Simulation summary

compound, symmetry, theory, result
rubidium potassium mercury oxide Rb4K2Hg2O, No. 12, r2SCAN, atomic volume 45.9 A^3/atom
intermetallic CaLaIn2, No. 225, r2SCAN, indium 5p occupation number per atom 2.3; EF-referenced center of mass of the occupied In 5p partial DOS -1.59 eV
potassium strontium osmium oxide K2SrOsO5, No. 71, r2SCAN, electric field gradient Vzz at K -3.48 ×10²¹ V/m²; asymmetry parameter of the electric field gradient at K 0.19; absolute value of the nuclear quadrupole coupling constant of potassium 5.08 MHz; max. NQR freq. (K) 2.56 MHz; electric field gradient Vzz at Sr 5.51 ×10²¹ V/m²; asymmetry parameter of the electric field gradient at Sr 0.51
gallium chromium molybdenum oxide Ga2CrMoO6, No. 15, HSE06, theoretical minimum direct energy gap 2.96 eV
Mn3Zn, P4/mmm, r2SCAN, 450 nm reflectance 43 %; 550 nm reflectance 43 %; 633 nm reflectance 46 %; 650 nm reflectance 47 %
UAt4, No. 12, r2SCAN+rVV10, magnetic moment per atom 0.00 μ_B/atom
silver fluoride AgF, No. 194, r2SCAN, dNN(Ag–F) 2.38 Å
intermetallic La3Zn2, No. 139, r2SCAN, PDOS(EF) of lanthanum 5d orbitals per eV per atom of La 1.10; PDOS(EF) of lanthanum 4f orbitals per eV per atom of La 0.12; PDOS(EF) of zinc 3d orbitals per eV per atom of Zn 0.015
Zr3RhPt2ZnAl2, No. 38, r2SCAN, atomic volume 17.4 A^3/atom
Ba2SrSi6O12N2, No. 147, r2SCAN, "rate of change of the band gap with pressure 35.4 meV/GPa; theoretical volume deformation potential of the band gap aV -2.79 eV; theoretical direct band gap deformation potential ∂Eg,dir/∂ln V -3.82 eV; bulk modulus 78.8 GPa"
BaMg6Si2, P4/mmm, r2SCAN, plasma energy ħω_p 4.48 eV; r.m.s. Fermi speed 7.98 ×10⁵ m/s; ρλ 20.5 ×10⁻¹⁶ Ω m²; lowest Drude plasma frequency 4.14 eV; maximum Drude plasma frequency 5.09 eV; resistivity–mean free path product along the best axis 17.0 ×10⁻¹⁶ Ω m²
Er2RuIn, P4/mmm, r2SCAN, plasma energy ħω_p 4.51 eV; r.m.s. Fermi speed 6.91 ×10⁵ m/s; ρλ 17.1 ×10⁻¹⁶ Ω m²; lowest Drude plasma frequency 4.09 eV; maximum Drude plasma frequency 5.25 eV; resistivity–mean free path product along the best axis 12.5 ×10⁻¹⁶ Ω m²